Calculations on the C_{O}–Ti_{Ga} pair in beta-Ga2O3 (C2/m, #12) (charge 0, spin 1/2, on the Ga site with 6 O at a mean 2.00 Å and the O site with 3 Ga at a mean 1.87 Å, about Cs symmetry, nucleus: Ga with 3 O at 1.86 to 1.89 Å and 1 C at 1.89 Å, 1.89 Å from the atom with the most spin, mean of 2 alike) with DD-PBE0 on HSE06 geometries (remark: this charge is never the stable one) yield a ⁶⁹Ga quadrupole coupling constant of -32.2 MHz and a net spin within the atom's Voronoi cell of 0.007 electrons.

With DD-PBE0 on HSE06 geometries, we obtain for the Ru_{Ga} defect in GaN (charge 0, spin 1/2, about Cs symmetry, nucleus: Ga with 4 N at 1.94 to 1.95 Å, 3.17 Å from the atom with the most spin, mean of 2 alike) a ⁶⁹Ga quadrupole coupling constant of -3.56 MHz and a net spin within the atom's Voronoi cell of 0.000 electrons.